First-principles data

r2SCAN gives Pd4Te3 (No. 220) a crystal density of 9.56 g cm⁻³, a formation energy with respect to competing phases of 156 meV/atom, a cohesion energy of 3.55 eV atom⁻¹ and a total density of states (TDOS) at E_F of 0.62 per eV per atom.